Simulation summary

* a shorted capacitor of wurtzite AlN (0001) between Ti-ended TiN(111) electrodes, 8 cation planes thick, rock-salt TiN strained to fit the film, abrupt single-domain model, with 1/3 N added for each outermost cation at its top interface, polarized away from the top interface: r2SCAN+rVV10 (remark: not checked against measurements) out-of-plane polarisation at the film centre normalised to the bulk value 99 %
* α-cristobalite SiO$_2$(101) with 4.9 F per square nanometre, onto which 3.7 HF per square nanometre were added, recoil ejection of OSiF2(OH) from the surface, kick along the outward normal to the group OSiF2(OH) as a whole, which has 1 O-Si bond to the surface and whose O lies 2.60 Å below the highest atom, 1.63 nm² cell at 0 K: DFT (r2SCAN) (remark: not checked against measurements) unrelaxed removal energy of neutral OSiF$_2$(OH) (all atoms fixed) 6.92 eV
* polar Pca2₁ phase of ZrO$_2$ with 3.12 cat.% Ge and 3.12 cat.% Ce, stress-free, one quasi-random Zr30GeCeO64 cell: DFT (PBEsol) (remark: not checked against measurements) mean optical dielectric constant 5.57
* V2N (P-31m), interstitial C, most stable site, C next to 6 V and 1 N, host N displaced off the lattice sites: DFT (r2SCAN) q$_{Bader}$(C) -1.76 e, volume of the C atom's Bader basin 10.1 Å^3
* β-Ga2O3 (C2/m), Be on Ga's site next to F on O's site, charge +1, spin 1/2, on the Ga site with 4 O at a mean 1.84 Å and the O site with 3 Ga at a mean 1.91 Å, about C1 symmetry, nucleus: F with 1 Be at 1.71 Å, part of the defect, 2.63 Å from the atom with the most spin: r2SCAN on HSE06 geometries atomic spin population (Voronoi partitioning) 0.008 electrons
* intragranular diffusion of N in bulk Ir: DFT (PBEsol) (remark: the same calculation in r2SCAN missed its lab check) interstitial N hop barrier 2.10 eV
* the aqueous cleavage of the Si-N bond of Si(NHSiH3)(NH2)2-NHSiH3 (a cluster model of silicon nitride) by H2PO4⁻, 3 further explicit waters, etchant at 1 mol/L, associative path: B3LYP-D4/C-PCM (remark: this method missed its lab check; ωB97M-V's Si-N barriers are far below those from measured etch rates) Gibbs free energy rise ΔG (25 °C, between the two barrier-defining points of ωB97M-V) 33.0 kJ/mol
* (01$\bar{1}$2) InF$_3$, ligand transfer F* + Zn(CH3)2 → CH3* + ZnF(CH3), which hands CH3 to a top In atom (originally bonded to 6 F), 1.17 nm² cell: r2SCAN+rVV10 (remark: the product has a lower form) d(C–In) of the new bond in the product 2.13 angstrom
* 4H-silicon carbide, Hg dopant on a Si site, 4H polytype, charge +1, spin 3/2, on the hexagonal site of Si, about C3v symmetry: r2SCAN on HSE06 geometries spin population summed over all C atoms 2.57 electrons, spin population summed over all Hg atoms 0.29 electrons, spin population summed over all Si atoms 0.14 electrons
* unsupported 6-cation-layer HfO$_2$ ($\bar{1}$11) slab cleaved from the monoclinic P21/c phase, bare, doped with 1 Si for Hf per 44 Å² cell, dopants in the outermost cation layer: r2SCAN+rVV10 (remark: not checked against measurements) mean doping-induced bond-vector change in cation layer 1 from the dopant-side face 0.60 angstrom, mean doping-induced bond-vector change in cation layer 2 from the dopant-side face 0.12 angstrom, mean doping-induced bond-vector change in cation layer 3 from the dopant-side face 0.04 angstrom, mean doping-induced bond-vector change in cation layer 4 from the dopant-side face 0.02 angstrom, mean doping-induced bond-vector change in cation layer 5 from the dopant-side face 0.01 angstrom, mean doping-induced bond-vector change in cation layer 6 from the dopant-side face 0.01 angstrom
* Mg at the Σ9 (221)[1-10] symmetric tilt grain boundary in fcc Rh, substituting for Rh 2.4 Å from the boundary plane, one solute atom per 0.87 nm²: DFT (r2SCAN) (remark: this method missed its lab check) segregation energy relative to a substitutional site in bulk Rh (negative = favorable segregation) -0.04 eV
* the gas-phase ion-pair formation e⁻ + InCl2(NC4H8) → InCl2⁻ + NC4H8⁺ (rearranged) + e⁻, ligand: pyrrolidino: CCSD(T)//ωB97X-D3(BJ) (remark: not checked against measurements) reaction threshold energy from thermochemistry at 0 K 4.32 eV
* clean platinum (111) surface, ordered monolayer of the phosphonic acid C8H19O3P (R-PO(OH)2 → RPO3* + H2, R = octyl), 3.75 molecules per nm², 1 per cell: rev-vdW-DF2 (remark: this kind of calculation missed its lab check; such tilts were far too large) polar angle of the tail axis measured from the substrate normal 48 °
* Al(CH$_3$)$_3$ adsorbed on Mo(321) already carrying 5.4 I adatoms per square nanometre, 1.11 nm² cell: rev-vdW-DF2 (remark: the layer rearranges into a higher form than its reference, and a lower one may exist; an adsorbed state may be short-lived) shortest interfacial Al–Mo bond, adsorbate Al to surface Mo 2.64 angstrom, shortest interfacial C–Mo bond, adsorbate C to surface Mo 2.24 angstrom, maximum Al-C bond length within the adsorbate 2.33 angstrom
* monoclinic hafnium oxide, Ba dopant on a Hf site neighboring a vacancy on the O sublattice, charge +1, spin 1/2, on the O site with 3 Hf at a mean 2.08 Å, about C1 symmetry, nucleus: Hf with 7 O at 2.06 to 2.25 Å, 3.39 Å from the atom with the most spin: r2SCAN on HSE06 geometries (remark: this charge is never the stable one; the isotropic part lacks core polarization) isotropic component of the ¹⁷⁷Hf hyperfine tensor -6.38 MHz, dipolar ¹⁷⁷Hf hyperfine coupling constant T (A∥ = a$_{iso}$ + 2T) -0.13 MHz
* HfB$_2$ (hafnium diboride) (P6/mmm, #191), Cl interstitial migration: DFT (r2SCAN) (remark: not checked against measurements) migration energy for three-dimensional diffusion excluding zero-point energy 1.10 eV, zero-point-corrected energy barrier to three-dimensional migration 1.07 eV
* reaction N2H4* → 2 NH2* on Ru(10-15) precovered with 1.8 PhEt per nm², 1.69 nm² cell, PhEt: ethylbenzene: RPBE//rev-vdW-DF2 (remark: any barrier to entering the layer is left out) E$_a$,app (from the gas-phase reactant) -0.08 eV
* clean niobium (110) surface, ordered monolayer of the carboxylic acid C5H10O2 (R-COOH → RCOO* + ½ H2, R = butyl), 3.72 molecules per nm², 2 per cell: rev-vdW-DF2 (remark: this kind of calculation missed its lab check; such changes were mostly too negative; a carboxylate has bent over, and binds through its carbon too) work function difference (coated minus uncoated) -1.03 eV
* dissociation of adsorbed SiF2I2 into adsorbed SiFI2 and F on the Si/Ti-terminated Ti5Si3(0001) surface: harmonic transition-state theory on r2SCAN+rVV10//rev-vdW-DF2 (remark: the same calculation in rev-vdW-DF2 missed its lab check on barriers; run without spin, with rev-vdW-DF2's change with spin added; the program warned about an electronic state; the barrier may be too low, as DFT didn't follow the whole path; it probably has a faster way to split) log₁₀(k_−1/s⁻¹), reverse step, per site with θ = 1 for each reacting adsorbate, T = 300 °C -3.9, log10 γ at 300 °C, γ = reaction probability per gas-surface collision 0.0
* amorphous indium gallium oxide with an atomic In:Ga ratio of 3:1, In atom (with a share of the trapped electrons; neighbours O at 2.15, 2.24, 2.29 and 2.29 Å; nearest metal In at 2.88 Å; 2.81 Å from the defect) at interstitial H (charge -1; as a hydroxyl; nearest metals In at 2.5 Å, Ga at 2.7 Å, In at 2.8 Å, In at 2.8 Å and In at 3.1 Å): DFT (r2SCAN) (remark: such values missed their lab check, which had only other elements; a learned potential made the glass; metals trap two of the electrons, and in HSE06 such forms are almost never as stable as charge +1) ¹¹⁵In NMR quadrupolar coupling parameter C_Q -341 MHz, quadrupolar asymmetry parameter η$_Q$ 0.56
* Sb on Si's site near the interface of pseudomorphic Si0.75Ge0.25 on Si(001), 2.0 Å into the Si from interface 1, at a site bonded to 4 Si: hybrid DFT (HSE06) (remark: one site in one model) net spin polarization N↑ − N↓ in charge state +1 0.00 Bohr magnetons, d$_{min}$ of the Sb atom (bond to Si, q = +1) 2.555 angstrom, intrinsic atomic orbital charge, Sb atom, q = +1 0.30 e
* amorphous indium zinc oxide with an atomic In:Zn ratio of 5:1, O atom (bonded to 1 In and 2 Zn; 1.98 Å from the defect) at interstitial H (charge +1; as a hydroxyl; nearest metals Zn at 2.5 Å, In at 2.6 Å, In at 2.7 Å, In at 2.9 Å and In at 3.1 Å): DFT (r2SCAN) (remark: such values missed their lab check; a learned potential made the glass) C_Q(¹⁷O) 3.18 MHz, quadrupolar asymmetry parameter η$_Q$ 0.28
* LaF3(0001), ligand transfer F* + B(NMe2)3 → NMe2* + BF(NMe2)2, which hands NMe2 to a top La atom (originally bonded to 9 F), 1.33 nm² cell: HSE06-D3(BJ)//r2SCAN+rVV10 (remark: not checked against measurements) E$_{ads}$ before reaction (negative = bound) -0.97 eV
* Si-H bond of SiH$_2$(SiH$_3$)-H, a model cluster for silicon, oxidized by aqueous H$_2$O$_2$ in the presence of HF, 3 further explicit waters, etchant at 1 mol/L, its parts already together, an alternative to the lowest path found, one-step oxidation: ωB97M-V/C-PCM//B3LYP-D4 (remark: this method missed its lab check) largest free energy barrier at 25 °C measured from the reactants or any preceding minimum 146.9 kJ/mol